{"compound": "a-InGaZnO (In:Ga:Zn = 3:2:1)", "system": "O atom (neighbours Ga at 1.86 Å (which has 5 O), In at 2.10 Å (6 O), In at 2.12 Å (6 O)), pristine, quenched model 7, 1 eV broadening, energies calibrated against the measured ZnO peak", "method": "r2SCAN with half a core hole", "remark": "such values missed their lab check; a learned potential made the glass", "oxygen K-edge photoabsorption onset (defined by σ reaching 0.25 Mb) [eV]": 531.90, "O K-edge XAS centroid (528–548 eV) [eV]": 538.85, "position of the 1st of 3 absorption peaks at the O K edge [eV]": 533.2, "O K-edge XAS peak position (peak 2 of 3) [eV]": 535.3, "photon energy at the 3rd of 3 O K-edge absorption maxima [eV]": 540.0}
{"compound": "a-InGaZnO (In:Ga:Zn = 2:1:3)", "system": "O atom (neighbours Ga at 1.89 Å (which has 5 O), Zn at 2.02 Å (4 O), Zn at 2.06 Å (4 O), In at 2.20 Å (6 O)), pristine, quenched model 1, 1 eV broadening, energies calibrated against the measured ZnO peak", "method": "r2SCAN with half a core hole", "remark": "such values missed their lab check; a learned potential made the glass", "oxygen K-edge photoabsorption onset (defined by σ reaching 0.25 Mb) [eV]": 532.03, "O K-edge XAS centroid (528–548 eV) [eV]": 539.04, "position of the 1st of 2 absorption peaks at the O K edge [eV]": 535.1, "O K-edge XAS peak position (peak 2 of 2) [eV]": 539.7}